Simulation summary

[r²SCAN+SOC] W3Ta2S5Se5 (Cm, monoclinic) (remark: doubtful: it includes the strain energy of another functional's geometry): ΔEf = -0.9 eV per atom
[vdW-DF2] Mo4W2TaTi (P4/mmm, tetragonal), under biaxial strain of +0.75% in the (001) plane: density of states within about 0.2 eV of the Fermi energy = 0.645 states/eV per atom, total energy per atom referenced to zero strain = 2.336 meV atom⁻¹, average in-plane normal stress (+ tensile, − compressive) = 2.886 GPa